DFT results

crystal, case, functional, remark, result
amorphous Ga-Zn oxide (Ga:Zn = 1:1), "O atom (neighbours Ga at 1.85 Å (which has 4 O), Ga at 1.92 Å (4 O), Ga at 2.01 Å (5 O), Zn at 2.22 Å (4 O); 2.58 Å from the defect) at an O vacancy (charge +2; the missing O was bonded to 1 Ga and 3 Zn; nearest metals Ga at 2.1 Å, Zn at 2.2 Å, Zn at 2.2 Å, Zn at 2.2 Å and Ga at 3.0 Å), 1 eV broadening, energy scale calibrated to ZnO's measured peak", LAK with a full core hole on r2SCAN geometries, such values missed their lab check; a learned potential made the glass; includes a lasting rearrangement of the glass, leading-edge position of the O K-edge XAS at σ_abs = 0.25 Mb 533.14 eV; absorption-weighted mean photon energy ⟨E⟩ at the O K edge from 528 to 548 eV 538.90 eV; O K-edge NEXAFS peak position (1st of 3) 535.2 eV; hν at the 2nd of 3 O K-edge absorption maxima 537.2 eV; O K-edge absorption peak energy (3rd of 3 peaks) 538.8 eV
amorphous In-Ga-Zn oxide (In:Ga:Zn = 4:2:3), "O atom (neighbours Ga at 1.86 Å (which has 4 O), Ga at 1.88 Å (5 O), Zn at 2.04 Å (5 O), Ga at 2.31 Å (5 O)), defect-free, quenched sample 6, 1 eV broadening, energy scale calibrated to ZnO's measured peak", r2SCAN with half a core hole, such values missed their lab check; a learned potential made the glass, leading-edge position of the O K-edge XAS at σ_abs = 0.25 Mb 533.00 eV; absorption-weighted mean photon energy ⟨E⟩ at the O K edge from 528 to 548 eV 539.37 eV; O K-edge NEXAFS peak position (1st of 2) 535.9 eV; hν at the 2nd of 2 O K-edge absorption maxima 539.6 eV
amorphous InGaZnO4 quenched at 270 K/ps, "O atom (neighbours Ga at 1.84 Å (which has 4 O), In at 2.10 Å (5 O), In at 2.13 Å (6 O)), defect-free, melt-quenched sample 8, broadened by 1 eV, energy scale aligned to the experimental peak of ZnO", r2SCAN with half a core hole, such values missed their lab check; a learned potential made the glass, leading-edge position of the O K-edge XAS at σ_abs = 0.25 Mb 531.57 eV; absorption-weighted mean photon energy ⟨E⟩ at the O K edge from 528 to 548 eV 538.75 eV; O K-edge NEXAFS peak position (1st of 2) 534.1 eV; hν at the 2nd of 2 O K-edge absorption maxima 539.9 eV
amorphous InGaZnO_x (In/Ga/Zn molar ratio 3/2/1), "O atom (of a hydroxyl; neighbours Ga at 1.92 Å (which has 4 O), In at 2.17 Å (6 O), In at 2.46 Å (6 O); H at 0.998 Å; 1.0 Å from the defect) at interstitial H (charge +1; as a hydroxyl; nearest metals Ga at 2.5 Å, In at 2.6 Å, Ga at 2.6 Å, In at 2.7 Å and In at 2.8 Å), broadening of 1 eV, energy axis shifted so the ZnO peak matches experiment", r2SCAN with a full core hole, such values missed their lab check; a learned potential made the glass, leading-edge position of the O K-edge XAS at σ_abs = 0.25 Mb 534.13 eV; absorption-weighted mean photon energy ⟨E⟩ at the O K edge from 528 to 548 eV 539.48 eV; O K-edge absorption peak energy (single peak) 540.0 eV
amorphous InGaZnO_x (In/Ga/Zn molar ratio 10/1/1), "O atom (neighbours In at 2.08 Å (which has 5 O), In at 2.22 Å (5 O), In at 2.25 Å (5 O), In at 2.36 Å (6 O)), defect-free, melt-quenched sample 5, broadened by 1 eV, energy scale aligned to the experimental peak of ZnO", r2SCAN with half a core hole, such values missed their lab check; a learned potential made the glass, leading-edge position of the O K-edge XAS at σ_abs = 0.25 Mb 531.24 eV; absorption-weighted mean photon energy ⟨E⟩ at the O K edge from 528 to 548 eV 538.15 eV; O K-edge NEXAFS peak position (1st of 3) 533.3 eV; hν at the 2nd of 3 O K-edge absorption maxima 536.8 eV; O K-edge absorption peak energy (3rd of 3 peaks) 539.9 eV
amorphous GaZnO_x (Ga/Zn = 2/1), "O atom (neighbours Ga at 1.80 Å (which has 4 O), Zn at 1.88 Å (4 O), Ga at 2.02 Å (5 O)), defect-free, melt-quenched sample 1, broadened by 1 eV, energy scale aligned to the experimental peak of ZnO", LAK with a full core hole on r2SCAN geometries, such values missed their lab check; a learned potential made the glass, leading-edge position of the O K-edge XAS at σ_abs = 0.25 Mb 532.32 eV; absorption-weighted mean photon energy ⟨E⟩ at the O K edge from 528 to 548 eV 538.98 eV; O K-edge NEXAFS peak position (1st of 3) 534.3 eV; hν at the 2nd of 3 O K-edge absorption maxima 537.8 eV; O K-edge absorption peak energy (3rd of 3 peaks) 544.4 eV
amorphous InZnO_x (In/Zn = 5/1), "O atom (neighbours In at 2.06 Å (which has 5 O), In at 2.07 Å (6 O), In at 2.15 Å (6 O)), defect-free, melt-quenched sample 7, broadened by 1 eV, energy scale aligned to the experimental peak of ZnO", LAK with a full core hole on r2SCAN geometries, such values missed their lab check; a learned potential made the glass, leading-edge position of the O K-edge XAS at σ_abs = 0.25 Mb 531.34 eV; absorption-weighted mean photon energy ⟨E⟩ at the O K edge from 528 to 548 eV 538.28 eV; O K-edge NEXAFS peak position (1st of 2) 533.2 eV; hν at the 2nd of 2 O K-edge absorption maxima 536.6 eV
amorphous InGaZnO_x (In/Ga/Zn molar ratio 1/4/1), "O atom (neighbours Ga at 1.91 Å (which has 4 O), In at 2.15 Å (6 O), In at 2.18 Å (6 O), In at 2.41 Å (6 O)), defect-free, melt-quenched sample 4, broadened by 1 eV, energy scale aligned to the experimental peak of ZnO", r2SCAN with a full core hole, such values missed their lab check; a learned potential made the glass, leading-edge position of the O K-edge XAS at σ_abs = 0.25 Mb 532.32 eV; absorption-weighted mean photon energy ⟨E⟩ at the O K edge from 528 to 548 eV 538.34 eV; O K-edge NEXAFS peak position (1st of 2) 533.8 eV; hν at the 2nd of 2 O K-edge absorption maxima 538.5 eV
Ga2O3 with an amorphous structure, "O atom (neighbours Ga at 1.79 Å (which has 4 O), Ga at 1.82 Å (5 O)), defect-free, melt-quenched sample 6, broadened by 1 eV, energy scale aligned to the experimental peak of ZnO", r2SCAN with half a core hole, such values missed their lab check; a learned potential made the glass, leading-edge position of the O K-edge XAS at σ_abs = 0.25 Mb 531.88 eV; absorption-weighted mean photon energy ⟨E⟩ at the O K edge from 528 to 548 eV 538.97 eV; O K-edge NEXAFS peak position (1st of 2) 536.7 eV; hν at the 2nd of 2 O K-edge absorption maxima 538.7 eV
amorphous InZnO_x (In/Zn = 1/2), "O atom (neighbours Zn at 1.99 Å (which has 4 O), In at 2.09 Å (5 O), In at 2.18 Å (6 O)), defect-free, melt-quenched sample 1, broadened by 1 eV, energy scale aligned to the experimental peak of ZnO", LAK with a full core hole on r2SCAN geometries, such values missed their lab check; a learned potential made the glass, leading-edge position of the O K-edge XAS at σ_abs = 0.25 Mb 531.24 eV; absorption-weighted mean photon energy ⟨E⟩ at the O K edge from 528 to 548 eV 538.15 eV; O K-edge NEXAFS peak position (1st of 2) 533.1 eV; hν at the 2nd of 2 O K-edge absorption maxima 538.7 eV
amorphous InGaZnO_x (In/Ga/Zn molar ratio 1/1/4), "O atom (neighbours Ga at 1.87 Å (which has 4 O), Zn at 1.94 Å (4 O), In at 2.13 Å (5 O); 2.86 Å from the defect) at an O vacancy (charge +2; the missing O was bonded to 1 In and 2 Zn; nearest metals Zn at 1.9 Å, Zn at 2.2 Å, Zn at 2.6 Å, In at 3.0 Å and In at 3.4 Å), broadening of 1 eV, energy axis shifted so the ZnO peak matches experiment", LAK with a full core hole on r2SCAN geometries, such values missed their lab check; a learned potential made the glass, leading-edge position of the O K-edge XAS at σ_abs = 0.25 Mb 531.42 eV; absorption-weighted mean photon energy ⟨E⟩ at the O K edge from 528 to 548 eV 538.41 eV; O K-edge NEXAFS peak position (1st of 3) 534.8 eV; hν at the 2nd of 3 O K-edge absorption maxima 536.7 eV; O K-edge absorption peak energy (3rd of 3 peaks) 544.9 eV
amorphous InGaO_x (In/Ga = 1/5), "O atom (neighbours Ga at 1.82 Å (which has 4 O), Ga at 1.89 Å (5 O), Ga at 1.97 Å (6 O)), defect-free, melt-quenched sample 7, broadened by 1 eV, energy scale aligned to the experimental peak of ZnO", r2SCAN with half a core hole, such values missed their lab check; a learned potential made the glass, leading-edge position of the O K-edge XAS at σ_abs = 0.25 Mb 532.68 eV; absorption-weighted mean photon energy ⟨E⟩ at the O K edge from 528 to 548 eV 539.60 eV; O K-edge NEXAFS peak position (1st of 3) 534.7 eV; hν at the 2nd of 3 O K-edge absorption maxima 536.8 eV; O K-edge absorption peak energy (3rd of 3 peaks) 540.5 eV